First-principles data

LDA (VWN) gives ScTe [P63/mmc] a density of states within about 0.2 eV of the Fermi level of 0.622 states/eV per atom.

revTPSS predicts that CsCl-type IrAl has a density of states within about 0.2 eV of the Fermi level of 0.240 states/eV per atom.

r2SCAN meta-GGA gives Sc4BiSe3 [Pmmm] (+2.4% uniaxial strain along [010]) a density of states within about 0.2 eV of the Fermi level of 0.572 states/eV per atom, an energy relative to the unstrained cell of 6.079 meV/atom and a uniaxial stress, positive in tension of 3.571 GPa.

r2SCAN meta-GGA gives NiAu2Sn4 [C2/m] a density of states within about 0.2 eV of the Fermi level of 0.369 states/eV per atom.

SCAN gives tetragonal MnCo3Al2 [P4/mmm] a density of states within about 0.2 eV of the Fermi level of 0.488 states/eV per atom, a spin polarisation near the Fermi level of 57.90 % and a largest spin moment on one atom of 2.849 μB.

AM05 gives Ti2W3Ni [C2] (at 8 GPa) a density of states within about 0.2 eV of the Fermi level of 0.934 states/eV per atom.

DFT (PBEsol) gives MnFePt2Ni4 [Pmm2] (+0.8% biaxial strain in the (001) plane) a density of states within about 0.2 eV of the Fermi level of 0.846 states/eV per atom, a spin polarisation near the Fermi level of -19.56 %, a largest spin moment on one atom of 3.366 μB, an energy relative to the unstrained cell of 1.264 meV/atom and a mean in-plane stress, positive in tension of 2.171 GPa.

DFT-LDA predicts that orthorhombic PbHgSe2 [Amm2] (external pressure of 2 GPa) has a density of states within about 0.2 eV of the Fermi level of 0.327 states/eV per atom and a mean Fermi velocity of 4.281 10⁵ m/s.

OFR2 gives orthorhombic V6Ni3Pt [Amm2] a density of states within about 0.2 eV of the Fermi level of 0.962 states/eV per atom.

rVV10 predicts that orthorhombic Mn3Al2Sn [Cmmm] has a density of states within about 0.2 eV of the Fermi level of 0.572 states/eV per atom, a spin polarisation near the Fermi level of -40.36 %, a largest spin moment on one atom of 2.371 μB, a magnetocrystalline anisotropy (positive for an easy axis) of -0.090 meV/atom, a magnetocrystalline anisotropy per volume (positive for an easy axis) of -0.994 MJ/m³ and an orbital moment of the most magnetic element of 0.027 μB.

DFT (PBEsol) gives hexagonal Y3PdNiCuSi3 [P-6] a density of states within about 0.2 eV of the Fermi level of 0.318 states/eV per atom.

TM predicts that trigonal HfTiVTe6 [P3m1] (+1.6% (0001) biaxial strain, out-of-plane dimension fixed) has a density of states within about 0.2 eV of the Fermi level of 0.573 states/eV per atom, a spin polarisation near the Fermi level of 44.59 % and a largest spin moment on one atom of 1.528 μB.

DFT-LDA gives orthorhombic Ta7In [Cmmm] (external pressure of 9 GPa) a density of states within about 0.2 eV of the Fermi level of 0.761 states/eV per atom.

HSE06 hybrid DFT gives Au7Ni2 [P-31m] (-1% uniaxial strain along [1-100]) a density of states within about 0.2 eV of the Fermi level of 0.387 states/eV per atom, an energy relative to the unstrained cell of 0.613 meV/atom and a uniaxial stress, positive in tension of -1.129 GPa.

optB88-vdW predicts that tetragonal HfZrCN [P4mm] has a density of states within about 0.2 eV of the Fermi level of 0.210 states/eV per atom.

HSE06 hybrid DFT predicts that Nb3W5 [Im-3m] (-1.2% biaxial strain in the (001) plane) has a density of states within about 0.2 eV of the Fermi level of 0.413 states/eV per atom, an energy relative to the unstrained cell of 6.424 meV/atom and a mean in-plane stress, positive in tension of -5.324 GPa.

DFT-LDA predicts that tetragonal Y4InS3 [I4/mmm] has a density of states within about 0.2 eV of the Fermi level of 0.297 states/eV per atom.

WC predicts that cubic Ni3Ge [Fm-3m] has a density of states within about 0.2 eV of the Fermi level of 0.692 states/eV per atom and a mean Fermi velocity of 4.454 10⁵ m/s.

r2SCAN meta-GGA predicts that PdSn [Pnma] has a density of states within about 0.2 eV of the Fermi level of 0.231 states/eV per atom.

MS-B86bl gives Ba2Ag3Se2Te2 [I4/mmm] a density of states within about 0.2 eV of the Fermi level of 0.131 states/eV per atom.

DFT-LDA predicts that Hf4Ti2SiGe3 [Amm2] (-2.4% uniaxial strain along [100]) has a density of states within about 0.2 eV of the Fermi level of 0.870 states/eV per atom.

DFT (PBEsol) gives Pt2Sn3 [P21/m] (-1.5% biaxial strain in the (010) plane) a density of states within about 0.2 eV of the Fermi level of 0.340 states/eV per atom, an energy relative to the unstrained cell of 2.421 meV/atom and a mean in-plane stress, positive in tension of -1.082 GPa.

optB88-vdW gives Ag2CeN2 [P-3m1] (-1.2% biaxial strain in the (0001) plane) a density of states within about 0.2 eV of the Fermi level of 0.235 states/eV per atom.

DFT (PBEsol) gives Nb3Au4 [I4/mmm] a density of states within about 0.2 eV of the Fermi level of 0.743 states/eV per atom.